According to SCAN, ordered Cd<sub>0.5</sub>Hg<sub>0.5</sub>S (No. 160) (remark: doubtful: it includes the strain energy of another functional's geometry) has an E<sub>form</sub> of -0.5 eV atom⁻¹.
At the DFT-PBEsol level, the (100) surface of YRh2Sn (I4/mmm) (8.9 Å film) shows an average DOS within approximately ±0.2 eV of the Fermi level of 0.394 states/eV per atom.
At the DFT-r2SCAN level, VW4Si10 (Fmmm) shows an a of 4.519 Å, a b-axis lattice constant of 7.798 Å and a cell length c of 22.57 Å.
According to DFT-r2SCAN, the C<sub>5</sub>Ta<sub>2</sub>Ti<sub>3</sub> (001) surface (No. 71) (7.7 Å film) has an average DOS within approximately ±0.2 eV of the Fermi level of 0.335 states/eV per atom.